We ran PBE+D3(BJ) on Mo₂Se₃Te (P3m1) (uniaxial [112̄0] strain of -1.5%, laterally clamped) and found that its strain energy Es is 2.627 meV per atom and its applied uniaxial stress (σ > 0 for tension) is -2.760 GPa. We ran MACE-MPA-0+D3(BJ) (machine-learned potential) on SnPtS₄ (P2/m) (+2% (100) biaxial strain) and found that its strain energy Es is 8.804 meV per atom and its mean biaxial stress (tension positive) is 3.424 GPa. When a nanosheet of GeBiSbTe₄ (uniaxial Δa/a0 = +1.5%, with a the shortest lattice vector) is calculated with DFT-PBEsol, the strain energy Es is 1.247 meV per atom and the uniaxial stress (tension positive) is 1.235 N/m. When Ge2Si3 (C2/m) (+1.2% biaxial strain in the (001) plane) is calculated with DFT-PBEsol, the strain energy Es is 3.029 meV per atom and the mean biaxial stress (tension positive) is 1.879 GPa. When Ti2W5 (Fmmm) (+0.75% uniaxial strain along [001]) is calculated with EAM (force field), the strain energy Es is 0.871 meV per atom and the applied uniaxial stress (σ > 0 for tension) is 2.282 GPa. When Ta6Co7 (R-3m) (+6.75% shear strain between [11-20] and [1-100]) is calculated with MACE-MPA-0 (machine-learned potential), the strain energy Es is 16.09 meV per atom and the shearing stress is 5.619 GPa. We ran DFT-PBEsol on In6AlP4As3 (R3m) (-0.5% uniaxial strain along [0001]) and found that its strain energy Es is 0.214 meV per atom and its applied uniaxial stress (σ > 0 for tension) is -0.519 GPa. We ran WC on PdAg₂ZnAl₄ (Amm2) (+1.6% equibiaxial strain in (010), other strain components zero) (remark: doubtful) and found that its strain energy Es is 6.326 meV per atom. We ran DFT-PBEsol on wurtzite AlN (P63mc) (-2.25% uniaxial strain along [11-20], other dimensions held) and found that its strain energy Es is 6.934 meV per atom and its applied uniaxial stress (σ > 0 for tension) is -8.904 GPa. We ran EAM (force field) on Fe₅Pt₂Ni₄Ag (Pmm2) (under +1.5% shear between [010] and [001]) and found that its strain energy Es is 0.692 meV per atom and its shearing stress is 1.222 GPa. We ran SevenNet-l3i5 (machine-learned potential) on a nanosheet of SnP₂S₆ (ε_biax = +1% in plane) and found that its strain energy Es is 0.931 meV per atom and its average in-plane stress σ2D (+ tensile, − compressive) is 0.403 N/m. When Al4SbAs3 (P-43m) (-0.75% biaxial strain in the (001) plane) is calculated with GFN1-xTB (tight binding), the strain energy Es is 0.582 meV per atom and the mean biaxial stress (tension positive) is -0.575 GPa. We ran DFT-PBEsol on GaAl₃N₄ (P3m1) (+0.8% strain applied along the [0001] axis) and found that its strain energy Es is 0.688 meV per atom and its applied uniaxial stress (σ > 0 for tension) is 2.672 GPa. When VAg₃ (Pm3̄m) (-1% strain applied along the [111] axis) is calculated with MACE-MPA-0 (machine-learned potential), the strain energy Es is 0.545 meV per atom and the applied uniaxial stress (σ > 0 for tension) is -0.993 GPa. We ran MACE-MPA-0 (machine-learned potential) on CuRh₂Se₄ (Fd3̄m) (+1.6% (001) biaxial strain) and found that its strain energy Es is 3.902 meV per atom and its mean biaxial stress (tension positive) is 1.892 GPa. When FeCo₂Ni₄Au (Pmm2) (-1% (100) biaxial strain) is calculated with EAM (force field), the strain energy Es is 1.175 meV per atom and the mean biaxial stress (tension positive) is -1.668 GPa. When HfZrO4 (P-4m2) (-1.6% uniaxial strain along [001]) is calculated with SevenNet-l3i5 (machine-learned potential), the strain energy Es is 2.261 meV per atom and the applied uniaxial stress (σ > 0 for tension) is -3.993 GPa. We ran PET-OMAD-S (machine-learned potential) on InAlN₂ (P3m1) (+0.5% (0001) biaxial strain) and found that its strain energy Es is 0.672 meV per atom and its mean biaxial stress (tension positive) is 1.611 GPa. We ran rigid-ion Morse (force field) on Si₂GeO₆ (C222) (-1.6% (001) biaxial strain) and found that its strain energy Es is 3.160 meV per atom and its mean biaxial stress (tension positive) is -2.138 GPa. We ran DFT-PBEsol on InGaPSb (P3m1) (+0.5% biaxial strain in the (0001) plane) and found that its strain energy Es is 0.498 meV per atom and its mean biaxial stress (tension positive) is 0.650 GPa. We ran PET-OMat-S (machine-learned potential) on titanium monoaluminide (TiAl) (P6̄m2) (+0.8% (112̄0) biaxial strain) and found that its strain energy Es is 1.419 meV per atom and its mean biaxial stress (tension positive) is 1.415 GPa. When Sr₂HfTiO₆ (Pmm2) (+0.75% strain applied along the [100] axis) is calculated with MACE-MPA-0 (machine-learned potential), the strain energy Es is 0.604 meV per atom and the applied uniaxial stress (σ > 0 for tension) is 1.913 GPa. We ran DFT-PBEsol on a nanosheet of chromium ditelluride (CrTe₂) (uniaxially strained in-plane by +4%, normal to a shortest lattice vector, remaining dimensions unchanged) (remark: doubtful) and found that its strain energy Es is 7.896 meV per atom. When alpha-aluminum trihydride (+2% strain applied along the [0001] axis) is calculated with DFT-PBE, the strain energy Es is 1.026 meV per atom and the applied uniaxial stress (σ > 0 for tension) is 2.108 GPa. We ran MACE-MPA-0 (machine-learned potential) on Sn2Ge3Te5 (C2/m) (+2.4% shear strain between [100] and [010]) and found that its strain energy Es is 2.672 meV per atom and its shearing stress is 1.220 GPa. We ran optB88-vdW on 2H graphite (carbon) (+1% (0001) biaxial strain) and found that its strain energy Es is 6.341 meV per atom and its mean biaxial stress (tension positive) is 11.29 GPa. We ran PBE+D3(BJ) on tellurium-I (-1.5% strain applied along the [112̄0] axis) and found that its strain energy Es is 0.807 meV per atom and its applied uniaxial stress (σ > 0 for tension) is -0.551 GPa. When In₃GaN₃As (Amm2) (under +3% shear between [001] and [100]) is calculated with revPBE+D3(BJ), the strain energy Es is 2.454 meV per atom and the shearing stress is 1.520 GPa. We ran PET-OMat-S (machine-learned potential) on Fe₅ZnO₈ (F4̄3m) (+2.4% strain applied along the [110] axis) and found that its strain energy Es is 3.201 meV per atom and its applied uniaxial stress (σ > 0 for tension) is 3.717 GPa. We ran PET-MAD-S 1.6 (machine-learned potential) on HfTa3O8 (Pmmm) (-4.5% uniaxial strain along [010], other dimensions held) and found that its strain energy Es is 41.67 meV per atom and its applied uniaxial stress (σ > 0 for tension) is -27.24 GPa. We ran DFT-PBE on InGa₃Al₂N₆ (Cm) (+1% (001) biaxial strain) and found that its strain energy Es is 2.306 meV per atom and its mean biaxial stress (tension positive) is 3.046 GPa. We ran PET-OMAD-S+D3(BJ) (machine-learned potential) on K4Li2AsP (Amm2) (-3% biaxial strain in the (001) plane) and found that its strain energy Es is 6.831 meV per atom and its mean biaxial stress (tension positive) is -1.464 GPa.